DFT results

According to r2SCAN, ferroelectric orthorhombic ZrO<sub>2</sub> has a longest distance from Zr to its first shell of neighbours of 2.265 Å. At the PBEsol level, Zr<sub>3</sub>HfO<sub>8</sub> (Amm2) (under biaxial strain of +1.5% in the (010) plane) shows a longest distance from Zr to its first shell of neighbours of 2.089 Å and a strain normal to the (010) plane of -1.150 %.